Compound & System & Theory & Remark & Initial-state O 1s binding-energy shift (relative to its element's mean in the defect-free film) [eV] & Initial-state O 1s binding-energy shift (relative to the same atom without the defect) [eV] \\
\hline
amorphous InGaZnO4 & O atom (bonded to 3 Ga; 3.88 Å from the defect) at an O vacancy (charge +2; the missing O was bonded to 1 In and 2 Zn; nearest metals In at 2.2 Å, Zn at 2.4 Å, Zn at 2.5 Å, Ga at 2.7 Å and Ga at 2.8 Å) & r2SCAN meta-GGA & not checked against measurements; a learned potential made the glass; without the cell's charged background, about 0.2 eV higher per unit of positive charge; with the core hole its sign may differ & 0.92 & 0.02 \\